Calculated properties

As2SSc4Se (space group #10)
functional: r2SCAN meta-GGA
lattice constant a: 6.626 Å
lattice constant b: 3.826 Å
lattice constant c: 6.627 Å

CeO2, thin (111)-oriented layer, ca. 9 Å thick, outermost oxygen exchanged for selenium
functional: HISS
theoretical smallest direct gap: 1.567 eV

At4Au2Zn (space group #111), Hg-on-Zn substitution, 1-in-4 replacement
functional: r2SCAN meta-GGA
substitution energy: 0.70 eV

(001)-oriented AlCo8 surface (space group #139), slab thickness = 7.0 Å
functional: DFT (PBEsol)
work function: 4.73 eV

(11-20)-oriented AsGaIn3Sb3 surface (space group #160), slab thickness = 11.2 Å
functional: r2SCAN meta-GGA
surface energy: 0.46 J/m2

Al3InIr4Rh4Zn4 (space group #111)
functional: DFT (PBEsol)
volume: 13.6 Å³/atom

(100)-oriented CoFe3Mn surface (space group #44), slab thickness = 6.0 Å
functional: DFT-LDA
remark: doubtful: it includes the strain energy of another functional's geometry
surface energy: 3.85 J/m2

La3Pd (space group #63), neutral Pd vacancy defect, Pd-rich case, periodic cell with 24 atoms
functional: r2SCAN meta-GGA
defect formation energy: 2.02 eV